DFT results

LDA predicts that Ba5SrS2Se4 [C2/m] (remark: doubtful: it includes the strain energy of another functional's geometry) has an energy of mixing from Ba3SSe2 and Sr3SSe2 in the P-3m1 structure of 7.052 meV/atom.